Pt$_3$AuZn$_4$ (space group P4/mmm, tetragonal), uniaxially strained by +1.5% along [100]; MACE-MPA-0 (machine-learned potential); energy relative to the unstrained cell 1.300 meV/atom; uniaxial stress, positive in tension 1.766 GPa
CaSc2O4 (space group Pnma), +4.5% uniaxial strain along [010]; rigid-ion Morse (force field); energy relative to the unstrained cell 19.41 meV/atom; uniaxial stress, positive in tension 11.42 GPa
CSi5 (space group C222), +4.5% biaxial strain in the (010) plane, other dimensions held; Tersoff (force field); energy relative to the unstrained cell 53.90 meV/atom; mean in-plane stress, positive in tension 10.92 GPa
Mo3S2Se4 (space group Cm), +1.5% biaxial strain in the (001) plane; r²SCAN+D3(BJ); energy relative to the unstrained cell 3.043 meV/atom; mean in-plane stress, positive in tension 1.769 GPa
Sc$_3$SnO$_2$ (space group P6$_3$/mmc, hexagonal), [0001], [1$\bar{1}$00] shear strain component = +2.25%; MACE-MPA-0 (machine-learned potential); energy relative to the unstrained cell 1.437 meV/atom; shear stress 1.319 GPa
Ta5VCr2 (space group I4/mmm), +3% biaxial strain in the (110) plane; MACE-MPA-0 (machine-learned potential); energy relative to the unstrained cell 28.25 meV/atom; mean in-plane stress, positive in tension 8.888 GPa
W, uniaxially strained by -2.25% along [111], zero transverse strain; SCAN+rVV10 (remark: doubtful); energy relative to the unstrained cell 15.34 meV/atom
Mn$_3$FeAl$_4$ (space group P4/mmm, tetragonal), uniaxially strained by -1.5% along [001]; DFT-PBEsol; energy relative to the unstrained cell 0.876 meV/atom; uniaxial stress, positive in tension -1.403 GPa
ScAl4N5 (space group Immm), -3.6% biaxial strain in the (001) plane, other dimensions held; DFT-r2SCAN (remark: doubtful: two programs disagree under PBEsol); energy relative to the unstrained cell 53.30 meV/atom
BaPbSn$_2$O$_6$ (space group Amm2, orthorhombic), (001)-plane biaxial strain: +1%, cell clamped out of plane; PET-OMat-S (machine-learned potential); energy relative to the unstrained cell 2.514 meV/atom; mean in-plane stress, positive in tension 2.695 GPa
Au$_3$TaTe$_4$ (space group P$\bar{4}$2m, tetragonal), (001) plane strained biaxially by -1%; MACE-MPA-0 (machine-learned potential) (remark: doubtful: it relaxed to a cell whose proportions differ from the given one's by over 8%); energy relative to the unstrained cell 0.708 meV/atom; mean in-plane stress, positive in tension -0.364 GPa
C$_8$H$_8$O$_2$Te$_2$ (space group P$\bar{1}$, triclinic), (001) plane strained biaxially by +1%; r²SCAN+D3(BJ)-ATM; energy relative to the unstrained cell 0.163 meV/atom; mean in-plane stress, positive in tension 0.214 GPa
Cd$_7$ZnSeTe$_7$ (space group R3m, rhombohedral), (0001) plane strained biaxially by -2%; DFT-r2SCAN; energy relative to the unstrained cell 6.885 meV/atom; mean in-plane stress, positive in tension -1.561 GPa
U$_4$B$_3$C$_5$ (space group Pmm2, orthorhombic), uniaxially strained by +3.6% along [100]; PET-MAD-S 1.6 (machine-learned potential); energy relative to the unstrained cell 9.879 meV/atom; uniaxial stress, positive in tension 7.375 GPa
Cs$_2$AuBi (space group Cmcm, orthorhombic), (001) plane strained biaxially by -1.5%; DFT-r2SCAN; energy relative to the unstrained cell 1.873 meV/atom; mean in-plane stress, positive in tension -0.429 GPa
In$_4$AlP$_4$Sb (space group Imm2, orthorhombic), (001) plane strained biaxially by +1.5%; PET-MAD-S 1.6 (machine-learned potential); energy relative to the unstrained cell 3.021 meV/atom; mean in-plane stress, positive in tension 1.225 GPa